Computed values

ScGeSb (P4/nmm)
functional: r2SCAN meta-GGA
ΔE_f: -0.5 eV per atom

ordered Mg0.5Cd0.5I (P63/mmc)
functional: vdW-DF3-opt2
ΔE_f: -0.9 eV per atom

CaPtSiN (P4/nmm)
functional: PET-OMAD-S (machine-learned potential)
ΔE_f: -1.1 eV per atom

Mg-Au-Ag compound Mg6AuAg (I4/mmm)
functional: DFT (PBEsol)
ΔE_f: -0.2 eV per atom

Ba2GeTe4 (P21/m)
functional: r2SCAN-L
ΔE_f: -1.2 eV per atom

V-Pt compound V8Pt (I4/mmm)
functional: HSE06 hybrid DFT
ΔE_f: -0.3 eV per atom

ordered Hf0.5Zr0.5Cu2 (F-43m)
functional: TM
ΔE_f: -0.1 eV per atom

Ti-Ru-Ir-Sn compound TiRuIrSn (I-4m2)
functional: OFR2
ΔE_f: -0.6 eV per atom